First-principles data

compound & system & theory & remark & E$_{B}$(Hf 4f7/2) (adsorbate-free surface E$_{vac}$ = 0, calibrated to one experimental line) [eV] \\
\hline
bare m-HfO$_{2}$($\bar{1}$11) surface & surface Hf atom (bonded to 6 O, and to N of the adsorbate; 0.9 Å below the adsorbate-free surface's top heavy atom; one of 3 alike) beside the adsorbed product of the step Zr(NMe2)4 → Zr(NMe2)3* + NMe2*, surface concentration Γ = 0.76 nm⁻² & HSE06 ΔSCF on r2SCAN+rVV10 geometries & its lab check passed, but had no case like this; its calibration, in a metal, may not carry over; the product may have lower forms; less sure for a transition metal in a compound & 21.52 \\